| formula | symmetry | functional | remark | result |
|---|---|---|---|---|
| GaInSb<sub>2</sub>Te<sub>6</sub> | Imm2 | DFT (PBEsol) | without LO-TO splitting | top optical phonon 137 cm⁻¹ |
| Ba<sub>4</sub>SbAs<sub>3</sub>O<sub>14</sub> | C2/m | SevenNet-l3i5 (machine-learned potential) | doubtful: the cell and its end members may not have kept one structure | energy of mixing from Ba2Sb2O7 and Ba2As2O7 in the Imma structure -11.41 meV/atom |